{"compound": "Ti2Pt2SnSi", "space_group": "#6", "system": "Si monovacancy (VSi), site 1a at 0.25 0 0.24, in the growth that favours it most", "method": "r2SCAN with HSE06 band edges", "remark": "further charges may be stable", "E_form at the VBM (q = +1) [eV]": 2.73, "E_form at the VBM (q = 0) [eV]": 3.10, "E_form at the VBM (q = -1) [eV]": 3.76, "E_form at the VBM (q = -2) [eV]": 4.61, "E_form at the VBM (q = -3) [eV]": 5.62, "E_form at the VBM (q = -4) [eV]": 6.86}
{"compound": "α-GeTe", "space_group": "#160", "system": "interstitial Ge (Ge_{i}), in the growth that favours it most", "method": "r2SCAN+rVV10 with HSE06 band edges", "E_form at the VBM (q = -2) [eV]": 3.49}